Simulation summary

| Crystal | Symmetry | Case | Method | E_f [eV/atom] | lab value |
|---|---|---|---|---|---|
| Cs2Rb6Sb2O9 | C2/m | - | r2SCAN | -1.59 | - |
| 1T-HfS2 | - | - | r2SCAN+rVV10 | -1.81 | - |
| hexagonal TiS | P-6m2 | - | r2SCAN | -1.65 | TiS (P63/mmc): formation enthalpy -65 kcal/mol, or -1.41 eV/atom (298 K) |
| rhombohedral AgSb2Te4 | R-3m | - | r2SCAN+rVV10 | -0.11 | - |
| LuAcPt | P4/nmm | - | r2SCAN+rVV10 | -0.94 | - |
| cubic NiP2 | - | ISPIN = 1 | r2SCAN | -0.43 | NiP2 (C2/c): formation enthalpy -0.4467 eV/atom (298 K, relative to white phosphorus) |
| orthorhombic BiCoO3 | Pnma | ISPIN = 1 | r2SCAN+U | -1.19 | - |
| Li2CN2 | I4/mmm | - | r2SCAN | -0.77 | - |